{"compound": "NiCu4Al2", "space_group": "R3m", "method": "DFT (r2SCAN)", "a [angstrom]": 2.645, "unit-cell edge length c [angstrom]": 42.45}
{"compound": "ScInS₂", "space_group": "P6₃/mmc", "method": "rMS-RPBEl", "harmonic average of the effective mass of holes over crystal directions [m0]": 0.304}
{"compound": "BiSbSeTe₂", "space_group": "Cm", "method": "PET-OMat-S+D3(BJ) (machine-learned potential)", "formation energy from the elements [eV atom⁻¹]": -0.21}
{"compound": "TaNb₂Mo₃(010) surface", "space_group": "Amm2", "system": "6.4-Å-thick slab", "method": "r²SCAN+SOC", "DOS near EF (about ±0.2 eV) [states/eV per atom]": 1.218}
{"compound": "Y₂Sc₂O", "space_group": "P4/mmm", "system": "neutral missing scandium atom (VSc) (14-fold site), 30-site supercell, all Δμ = 0 relative to the elemental phases", "method": "r²SCAN+rVV10", "E_form [eV]": 2.94}
{"compound": "LaYSbBi", "space_group": "R3m", "method": "DFT (r2SCAN)", "a [angstrom]": 4.556, "unit-cell edge length c [angstrom]": 22.27}
{"compound": "CoPtGe₄", "space_group": "R3̄m", "method": "r²SCAN+rVV10", "DOS near EF (about ±0.4 eV) [states/eV per atom]": 0.280}
{"compound": "trigonal K₂SiH₆", "method": "TASK", "calculated widest DOS gap near the Fermi level EF [eV]": 4.076, "calculated energy gap between occupied and unoccupied states [eV]": 4.076}
{"compound": "Rb₂TiSb₂", "space_group": "Ibam", "method": "DFT (r2SCAN)", "formation energy from the elements [eV atom⁻¹]": -0.60}
{"compound": "WCr", "system": "film with its surfaces parallel to the (001) planes, ~13 Å slab cut parallel to {110} of the cubic parent structure, with Ti occupying the outermost Cr sites", "method": "DFT-PBEsol", "vacuum work function [eV]": 4.95}
{"compound": "Zr2ZnGa", "space_group": "Fmmm", "method": "SOGGA", "calculated band gap [eV]": 0.00}
{"compound": "Zr₅Rh₂Pt", "space_group": "Fmmm", "method": "hybrid DFT (HSE06)", "DOS near EF (about ±0.4 eV) [states/eV per atom]": 0.836}